Simulation summary

vdW-DF-cx run on ThCr2Si2-type Co2TlS2 [I4/mmm] (remark: doubtful: it includes the strain energy of another functional's geometry) finished: formation energy per atom = -0.51 eV atom⁻¹
DFT (PBE) run on LaY₄N₅ [R3̄m] finished: formation energy per atom = -1.59 eV atom⁻¹
PET-OMAD-S (machine-learned potential) run on Sr2CdAlBi4 [I-4m2] finished: formation energy per atom = -0.44 eV atom⁻¹
DFT (PBE) run on Zn₂SnGeO₆ [R3] finished: formation energy per atom = -1.49 eV atom⁻¹